formula, space group, theory, total magnetic moment per atom [μB/atom]
YPtP, P-6m2, r2SCAN meta-GGA, 0.00